Computed values

At the transition-state theory on ωB97M-V//r2SCAN+rVV10 level, the reaction [C4H7O2]* + Ru(EtCp)2 → EtCp* + [C4H7O2]Ru(EtCp) (Ru(EtCp)2 = bis(ethylcyclopentadienyl)ruthenium) at a full inhibitor layer of butanoic acid (bound by nPrCOOH + OH* → C4H7O2* + H2O; 0.7 per nm²) on methylated a-SiO2 slab modeling SiOCH, bearing 2.8 Si-CH3 groups and 1.4 OH groups per nm² (1.45 nm² cell, gas at 10 Pa) (remark: not checked against measurements; a higher saddle may lie on the way; from a constrained structure, not a true saddle; one patch of a glass that a learned potential made; the slab may have a lower form; with estimated vibrations) shows a log10 of the site-normalised net rate (s⁻¹) at 150 °C, parallel reactions not considered of -31.8, a log10 of the site-normalised net rate (s⁻¹) at 250 °C, parallel reactions not considered of -25.2 and a log10 of the site-normalised net rate (s⁻¹) at 350 °C, parallel reactions not considered of -21.1.
According to transition-state theory on HSE06-D3(BJ)//r2SCAN+rVV10, the reaction [C5H7O2]* + Ru(C6H6)(chd) → [C5H7O2]Ru(C6H6)* + chd (Ru(C6H6)(chd) = (benzene)(1,3-cyclohexadiene)ruthenium) at a full inhibitor layer of acetylacetone (enol) (bound by Hacac + NH2* → C5H7O2* + NH3; 3.4 per nm²) on a-Si3N4 with 4.3 NH2/nm² and 4.3 NH/nm² (1.16 nm² cell, gas at 10 Pa) (remark: not checked against measurements; from a constrained structure, not a true saddle; its edge-sharing tetrahedra may be unusually reactive; one patch of a glass that a learned potential made; the products lie above the transition state; the slab has a lower form; with estimated vibrations) has a log10 of the site-normalised net rate (s⁻¹) at 150 °C, parallel reactions not considered of -32.3, a log10 of the site-normalised net rate (s⁻¹) at 250 °C, parallel reactions not considered of -25.8 and a log10 of the site-normalised net rate (s⁻¹) at 350 °C, parallel reactions not considered of -21.4.
According to transition-state theory on r2SCAN+rVV10, the reaction [C5HF6O2]* + Hf(NMe2)4 → NMe2* + [C5HF6O2]Hf(NMe2)3* (Hf(NMe2)4 = tetrakis(dimethylamido)hafnium) at a full inhibitor layer of hexafluoroacetylacetone (enol) (bound by Hhfac → C5HO2F6* + ½ H2; 2.5 per nm²) on bare Ru(0001) (1.57 nm² cell, gas at 10 Pa) (remark: not checked against measurements; from a constrained structure, not a true saddle; the final products' energy is unknown; with estimated vibrations) has a log10 of the site-normalised net rate (s⁻¹) at 150 °C, parallel reactions not considered of -31.4, a log10 of the site-normalised net rate (s⁻¹) at 250 °C, parallel reactions not considered of -26.7 and a log10 of the site-normalised net rate (s⁻¹) at 350 °C, parallel reactions not considered of -23.4.
According to transition-state theory on ωB97M-V//r2SCAN+rVV10, the reaction O-H* + HfCp2Me2 → O-Hf(C5H5)2Me* + CH4 (HfCp2Me2 = bis(cyclopentadienyl)dimethylhafnium) at a full inhibitor layer of acetic acid (bound by AcOH + OH* → C2H3O2* + H2O; 6.7 per nm²), less one molecule per cell, on amorphous HfO2 with 6.7 OH/nm² (1.19 nm² cell, gas at 10 Pa) (remark: not checked against measurements; a surface atom is drawn up, over an unknown barrier; an unconfirmed saddle; one patch of a glass that a learned potential made; with estimated vibrations) has a log10 of the site-normalised net rate (s⁻¹) at 150 °C, parallel reactions not considered of -9.9, a log10 of the site-normalised net rate (s⁻¹) at 250 °C, parallel reactions not considered of -8.5 and a log10 of the site-normalised net rate (s⁻¹) at 350 °C, parallel reactions not considered of -7.5.